First-principles data

Within HSE06+D3, HfZr<sub>2</sub>S<sub>3</sub>Se<sub>3</sub> (#8) is found to have a mean Hf–neighbor distance (6 nearest neighbors) of 2.582 Å and a mean Zr–neighbor distance (6 nearest neighbors) of 2.627 Å.

HfTiTe<sub>3</sub> (#11) was studied in DFT (r2SCAN), where its mean Hf–neighbor distance (6 nearest neighbors) equals 2.905 Å.